First-principles data

DFT-HSE06 predicts that Ge on Al's site next to interstitial H in wurtzite AlN (P63mc) (charge -1, spin 1/2, about Cs symmetry, nucleus: N with 3 Al at 1.85 to 1.89 Å and 1 Ge at 2.01 Å, 2.01 Å from the atom with the most spin, mean of 2 alike) (remark: this charge is never the stable one) has a ¹⁴N Fermi contact hyperfine constant of 39.5 MHz, an axial part b of the ¹⁴N hyperfine interaction (A∥ = a$_{iso}$ + 2b) of 4.68 MHz, a ¹⁴N nuclear quadrupole coupling constant of 1.33 MHz, a quadrupole asymmetry parameter of 0.54, a Voronoi atomic spin population ρ of 0.101 electrons and a s-projected spin magnetization within the atom's PAW sphere of 0.013 electrons.